Calculated properties

| compound | space group | system | theory | remark | result |
|---|---|---|---|---|---|
| AgGeSeS₂ | C2/m | (001) plane strained biaxially by +3%, remaining dimensions unchanged | rVV10 | without LO-TO splitting | highest-frequency Γ mode without LO–TO splitting 357 1/cm |
| Fe₂Ga₂S₅ | P3̄m1 | - | r2SCAN+rVV10 | not the ground state | net magnetic moment μ 0.89 μB per atom |
| ScPtPdZn | I4̄m2 | - | revTPSS | doubtful: it includes the strain energy of another functional's geometry | ΔE_f -0.88 eV/atom |
| BeZnS₂ | P4̄m2 | uniaxial strain ε = +1.5% along [001] | WC | - | calculated bandgap energy 2.92 eV |
| Rb₂RuO₂Cl₄ | I4/mmm | - | DFT (r2SCAN) | - | volume 25.9 Å³ per atom |
| Sn₂GeC₅ | Pm | - | DFT-PBEsol | - | volume 14.7 Å³ per atom |
| BiRhI₆ | C2 | -2.25% axial strain along [100] at fixed cross-section | SevenNet-l3i5+D3(BJ) (machine-learned potential) | - | min. optical phonon freq. at Γ (imag. as negative) 30.27 1/cm |
| GeSn2 | P3m1 | - | HISS | - | volume 30.4 Å³ per atom |
| KRbMg₃GeP₄ | P2 | uniaxial strain ε = -2.4% along [001] | DFT (r2SCAN) | - | calculated minimum direct energy gap 1.642 eV |
| LaMo₂Si₂C | P4/mmm | - | DFT (r2SCAN) | - | density 6.734 g/cm³; average distance from each atom to its closest neighbor 2.336 Å; a 4.239 Å; unit cell dimension c 5.477 Å; average nearest-neighbor distance at the 2-coordinate Mo site 2.119 Å |
| HfNbTa₂Ge₂ | Cmcm | - | DFT-PBEsol | - | density of electronic states g(E) within roughly 0.4 eV on either side of the Fermi level 0.471 states/eV per atom; polycrystalline shear modulus in the Voigt-Reuss-Hill approximation 63.98 GPa; polycrystalline Young's modulus (Hill) 171.6 GPa; highest Gamma-point phonon wavenumber of the calculated cell 270.9 1/cm; Poisson's ratio (Hill) 0.341; polycrystalline longitudinal sound velocity 4.625 km s⁻¹ |
| LaAuSn | P6₃mc | -2% (0001) biaxial strain | DFT-PBEsol | doubtful: the average over energy may be far from the value at the Fermi level itself, and can even change the other way | density of electronic states g(E) within roughly 0.2 eV on either side of the Fermi level 0.240 states/eV per atom |
| HfTiSn | I4mm | - | PET-OMat-S (machine-learned potential) | - | elastic stiffness constant C11 128.4 GPa; elastic stiffness constant C12 131.4 GPa; elastic stiffness constant C13 78.02 GPa; elastic stiffness constant C33 178.3 GPa; elastic stiffness constant C44 82.86 GPa |
| ordered Hf₁.₅Ti₀.₅Rh | P4mm | -2.25% (001) biaxial strain | SCAN | - | volume 17.1 Å³ per atom |
| BaTaN₃ | Cmcm | - | LAK | doubtful: it includes the strain energy of another functional's geometry | ΔE_f -0.99 eV/atom |
| Ba₂ZnCuP₂ | P6̄m2 | - | DFT (r2SCAN) | - | product of resistivity and electron mean free path, averaged over directions 30.19 10⁻¹⁶ Ω m²; product of resistivity and electron mean free path in the ab plane 22.12 10⁻¹⁶ Ω m²; bulk resistivity × MFP, c direction 111.7 10⁻¹⁶ Ω m² |